compound  symmetry  method  volumetric mass density [g/cc]  avg. NN distance rNN [Å]  lattice parameter a [Å]  ⟨dNN⟩ (Mg site, 4-fold coordination) [Å]  experiment
zinc-blende MgSe  F-43m  PBEsol  3.281  2.570  5.935  2.570  MgSe (rock salt, Fm-3m): density = 4.2 g/cm³